Calculated properties

With LDA, we obtain for AlIrU (P-62m) a cell volume per atom of 17.8 A^3/atom.